Compound  Symmetry  Theory  Remark  Enthalpy of formation [eV per atom]  observed
K2ZnSe2  Ibam  r2SCAN+rVV10  doubtful: it includes the strain energy of another functional's geometry  -1.22  -
SrYMg4Pt2  Amm2  DFT-PBEsol  -  -0.61  -
Ga₁₂W  Im3̄, No. 204  optB88-vdW  doubtful: it includes the strain energy of another functional's geometry  0.08  -
Cu₃Ag₂Ru  P3m1, No. 156  vdW-DF-C09  doubtful: it includes the strain energy of another functional's geometry  0.26  -
Zn₃Hg₃SSe₅  P3m1, No. 156  DFT-HSE06  -  -0.55  -
Ti3TaCN  Amm2  DFT-PBEsol  -  -1.05  -
Na₂AgCl₃  P3̄m1, No. 164  DFT (LDA)  -  -1.49  -
hexagonal U₃O₈  -  DFT-PBEsol  -  -3.15  U3O8 (orthorhombic, Amm2): formation enthalpy = -3574.8 kJ/mol (298 K)
NbHf₃CN₂  Imm2, No. 44  DFT-r2SCAN  -  -1.33  -
ordered In₀.₇₅Al₀.₂₅As₀.₇₅P₀.₂₅  P3m1, No. 156  DFT-r2SCAN  -  -0.42  -
TiScNa₂O₄  P2/m, No. 10  DFT-PBEsol  -  -2.72  -
IrCu₂Mn₃Si₆  C2/m, No. 12  DFT-PBEsol  -  -0.24  -
ZnAg₂GeTe₄  I4̄2m, No. 121  BEEF-vdW  -  -0.15  -
ordered YTa₀.₅Nb₀.₅Pb  P4̄m2, No. 115  rev-vdW-DF2  -  -0.20  -
Ca3CdZn2N2As2  Pm  DFT-PBEsol  -  -0.67  -
CdPbSe₂  C2/m, No. 12  PET-MAD-S 1.6 (machine-learned potential)  -  -0.65  -